1. tetragonal ZrCo2Si2 (space group I4/mmm, #139), (100) slab, film thickness 3.7 Å: SevenNet-l3i5 (machine-learned potential) E_surf 2.20 J m-2
2. β-tin (space group I41/amd, #141), (110) slab, film thickness 10.5 Å: LDA E_surf 0.68 J m-2 [measured: Sn (I41/amd): mean surface energy = 0.673 J/m² (at melting point, in vacuum, zero creep)]
3. marcasite-type RuSb2 (space group Pnnm), (010) surface, 16.7 Å film: PBE (remark: doubtful: it includes the strain energy of another functional's geometry) E_surf 1.16 J m-2
4. Ga2PSb (space group Pmn21), (100) surface, 8.3 Å film: PBEsol (remark: doubtful: it includes the strain energy of another functional's geometry) E_surf 0.50 J m-2
5. ZrSb (space group P213), (001) surface, 8.4 Å film: PET-MAD-S 1.6 (machine-learned potential) E_surf 1.12 J m-2
6. hcp Ag (space group P63/mmc), (11-20) surface, 8.8 Å film: SCC-DFTB (tight binding) E_surf 1.21 J m-2 [measured: Ag (Fm-3m): mean surface energy = 1.14 J/m² (crystal-vapor)]
7. monoclinic PdPtGeSi (space group P21/m, #11), (010) slab, film thickness 3.6 Å: PET-MAD-S 1.6 (machine-learned potential) E_surf 1.01 J m-2
8. orthorhombic NiK2As2 (space group Cmcm, #63), (100) slab, film thickness 9.6 Å: LDA E_surf 0.42 J m-2
9. rhombohedral Al4InP5 (space group R3m, #160), (11-20) slab, film thickness 3.9 Å: PBE+D3(BJ) (remark: doubtful: it includes the strain energy of another functional's geometry) E_surf 0.90 J m-2
10. B2 nickel monoaluminide, (110) slab, film thickness 4.0 Å: PBEsol E_surf 1.88 J m-2
11. trigonal Ga2InSbAs2 (space group P3m1, #156), (11-20) slab, film thickness 8.6 Å: PBE+D3 (remark: doubtful: it includes the strain energy of another functional's geometry) E_surf 0.60 J m-2
12. epsilon-indium sulfide, (0001) slab, film thickness 6.0 Å: PBE E_surf 0.23 J m-2
13. GaAlO3 (space group R3c), (11-20) surface, 4.9 Å film: SevenNet-0+D3(BJ) (machine-learned potential) E_surf 1.77 J m-2
14. trigonal GaInNAs (space group P3m1, #156), (11-20) slab, film thickness 7.4 Å: PBE E_surf -0.18 J m-2
15. cubic AlCu2Ni (space group F-43m, #216), (110) slab, film thickness 4.0 Å: PBE (remark: doubtful: it includes the strain energy of another functional's geometry) E_surf 1.46 J m-2
16. WZ indium arsenide, (10-10) slab, film thickness 14.9 Å: PBE E_surf 0.42 J m-2 [measured: InAs (F-43m): surface energy = 0.43 J/m² (single crystal, (110) face, indentation)]
17. monoclinic Ta3Ge2Si4 (space group C2, #5), (001) slab, film thickness 13.3 Å: PET-OMat-S (machine-learned potential) E_surf 1.61 J m-2
18. monoclinic Ga3InAs4 (space group Cm, #8), (010) slab, film thickness 4.1 Å: PBE E_surf 0.36 J m-2
19. monoclinic Ti5WC6 (space group C2/m, #12), (100) slab, film thickness 12.8 Å: SevenNet-0 (machine-learned potential) E_surf 1.93 J m-2
20. rhombohedral SnGeSeTe (space group R3m, #160), (11-20) slab, film thickness 6.3 Å: rev-vdW-DF2 E_surf 0.49 J m-2
21. TaWMo2 (space group Fm-3m), (110) surface, 9.0 Å film: PET-OMat-S (machine-learned potential) E_surf 2.87 J m-2
22. tetragonal CoRuTa2 (space group P4/mmm, #123), (110) slab, film thickness 6.4 Å: r2SCAN (remark: not the ground state; doubtful: it includes the strain energy of another functional's geometry) E_surf 2.55 J m-2
23. rhombohedral Au2Ni3 (space group R-3m, #166), (10-11) slab, film thickness 9.4 Å: EAM (force field) E_surf 1.34 J m-2
24. trigonal CuCo (space group P-3m1, #164), (10-10) slab, film thickness 8.6 Å: PBEsol E_surf 2.17 J m-2
25. monoclinic GaIn3P4 (space group Cm, #8), (010) slab, film thickness 4.1 Å: PBEsol E_surf 0.54 J m-2
26. hexagonal iron palladium (FePd) (space group P63/mmc, #194), (10-10) slab, film thickness 4.6 Å: MEAM (force field) E_surf 1.82 J m-2
27. orthorhombic Sn2Zr (space group Fddd, #70), (010) slab, film thickness 12.1 Å: r2SCAN (remark: doubtful: it includes the strain energy of another functional's geometry) E_surf 1.13 J m-2
28. NbSiC2 (space group P63mc), (10-10) surface, 5.5 Å film: PBEsol (remark: doubtful: it includes the strain energy of another functional's geometry) E_surf 1.91 J m-2
29. B1 rubidium hydride, (110) slab, film thickness 12.6 Å: optB86b-vdW E_surf 0.35 J m-2
30. orthorhombic Zr3CN2 (space group Immm, #71), (010) slab, film thickness 9.2 Å: LDA (remark: doubtful: it includes the strain energy of another functional's geometry) E_surf 1.87 J m-2
31. rhombohedral InGaY2N4 (space group R-3m, #166), (11-20) slab, film thickness 6.7 Å: PBEsol E_surf 1.65 J m-2
32. brookite (titanium dioxide), (010) slab, film thickness 4.6 Å: Buckingham (force field) E_surf 2.11 J m-2 [measured: TiO2 (brookite, Pbca): mean surface energy = 1 J/m² (calorimetry)]